First-principles data

| Compound | Symmetry | System | Method | Remark | Result |
|---|---|---|---|---|---|
| Al₂Sc | P6/mmm | (112̄0) facet, 11.1 Å film | mBEEF | doubtful | N(E) within ~0.2 eV of EF 0.500 states/eV per atom |
| ordered Hf₀.₆Zr₀.₄Se₁.₂Te₀.₈ | P3m1 | tantalum incorporated on the zirconium sublattice (site 1 of 2), 1 in 6 | TASK | - | N(E) within ~0.4 eV of EF 0.213 states/eV per atom |
| Au3Ag2 | P4/m | neutral Ag-on-Au antisite (next to 8 Ag and 4 Au), 30-atom cell | rSCAN | - | N(E) within ~0.4 eV of EF 0.249 states/eV per atom |
| La2FeSnO6 | R-3 | Y substituting for La, 1 in 6 | HSE12s | not the ground state | calculated energy gap between occupied and unoccupied states 3.365 eV; net spin magnetization integrated over the cell 12 μB; maximum local spin moment 3.666 μB |